Simulation summary

Task: estimate the r2SCAN+rVV10 result for H2O adsorbed on a full inhibitor layer of methanesulfonic acid (bound by MeSO3H + OH* → CH3SO3* + H2O; 3.4 per nm²) on a-SiO₂ slab with 4.1 surface OH per nm² (in-plane cell area 1.45 nm²) (remark: this method missed its lab check on layers' densities and losses; one patch of a glass that a learned potential made; the slab has a lower form).
Answer: adsorption energy for molecular (undissociated) adsorption, negative if favorable -0.60 eV